First-principles data

| Crystal | Symmetry | Method | Mean Ca on-site force constant [N/m] | Mean V on-site force constant [N/m] | Mean C on-site force constant [N/m] | Mean O on-site force constant [N/m] |
|---|---|---|---|---|---|---|
| rhombohedral CaVC<sub>2</sub>O<sub>6</sub> | R-3 | r2SCAN+U | 125 | 226 | 899 | 401 |